At the DFT (r2SCAN) level, monoclinic ordered Hf2.5Zr0.5C (#12) shows an average distance between Zr and its 2 nearest neighbours of 2.300 angstrom and an average distance between Hf and its 2 nearest neighbours of 2.258 angstrom. According to DFT (r2SCAN), monoclinic HfZr2C (#15) has an average distance between Zr and its 2 nearest neighbours of 2.290 angstrom and an average distance between Hf and its 2 nearest neighbours of 2.261 angstrom.